DFT results

According to PBEsol, a neutral Ni monovacancy (site 1 of 5) in GaMoNi14 in P4/mmm (32-atom supercell, referenced to the pure elements) has a ΔEf of 1.49 eV. At the MACE-MPA-0 (machine-learned potential) level, a neutral Sr monovacancy in HfP2Sr in R3m (28-atom supercell, referenced to the pure elements) shows a ΔEf of 2.80 eV. At the HSE06 level, a neutral P monovacancy (site 2 of 2) in F2MgMn2O8P2 in P1 (30-atom supercell, referenced to the pure elements) (remark: doubtful) shows a ΔEf of 12.29 eV. At the r2SCAN+SOC level, neutral N at an interstitial site in CuIn4Pd in I422 (24-atom supercell, referenced to the pure elements) shows a ΔEf of 0.99 eV. At the r2SCAN+rVV10 level, a neutral Pd vacancy in FeCo2PdNi4 in P-4m2 (32-atom cell, from the pure elements) (remark: doubtful: it includes the strain energy of another functional's geometry) shows a ΔEf of 2.26 eV. At the HSE06 level, a neutral N vacancy (next to 3 Hf and 3 Nb) in Hf3ZrNb2N6 in P-6m2 (48-atom cell, from the pure elements) (remark: doubtful: it includes the strain energy of another functional's geometry) shows a ΔEf of 2.94 eV. According to HSE06+D3(BJ), a neutral Zr vacancy (site 2 of 3) in Zr5P2Se4 in C2/m (33-atom cell, from the pure elements) (remark: doubtful: it includes the strain energy of another functional's geometry) has a ΔEf of 3.10 eV. According to HSE06, a neutral N vacancy (next to 4 In) in In5GaN6 in P2 (24-atom cell, from the pure elements) (remark: doubtful: it includes the strain energy of another functional's geometry) has a ΔEf of 1.78 eV. According to r2SCAN, a neutral La monovacancy in LaMgSn6 in P4/mmm (32-atom supercell, referenced to the pure elements) has a ΔEf of 3.37 eV. According to PET-OMat-S (machine-learned potential), a neutral Cl monovacancy in a sheet of CdCl2 (36-atom supercell, Cl-rich conditions) has a ΔEf of 2.88 eV. At the r2SCAN level, a neutral In antisite on the Ga site (site 6 of 6) in Ga3InSb4 in R3m (48-atom supercell, referenced to the pure elements) shows a ΔEf of 0.00 eV. According to optB88-vdW, a neutral Sb monovacancy (site 1 of 7) in GaIn6Sb7 in P1 (28-atom supercell, referenced to the pure elements) (remark: doubtful: it includes the strain energy of another functional's geometry) has a ΔEf of 1.63 eV. According to PET-OMat-S (machine-learned potential), a neutral As self-interstitial in AsRhSr in P63/mmc (24-atom supercell, referenced to the pure elements) has a ΔEf of 0.61 eV. According to PET-OMAD-S (machine-learned potential), a neutral Rh antisite on the Ru site (site 11 of 11) in RhRu15 in Amm2 (48-atom supercell, Ru-rich conditions) has a ΔEf of 0.04 eV. At the PBEsol level, a neutral In monovacancy (site 5 of 5) in GaIn5P2Sb4 in Pmm2 (24-atom supercell, referenced to the pure elements) shows a ΔEf of 2.53 eV. According to optB88-vdW, a neutral I-on-Mo antisite in Mo3Se3I in R-3 (28-atom cell, from the pure elements) (remark: doubtful: it includes the strain energy of another functional's geometry) has a ΔEf of 4.35 eV.